Simulation summary

1. monoclinic HfO2, C at an interstitial site, net spin 0 μB at charge 0 and 1 μB at charge -1, in a metastable form at charge -1: DD-r2SCAN (remark: a lower electronic state was found; one charge is never the lowest (negative U); such barriers missed their lab check, and real ones can be far lower) classical barrier to electron trapping by the defect in charge state 0, from configuration-coordinate curves 0.00 eV, Marcus barrier for electron capture in charge state 0 0.00 eV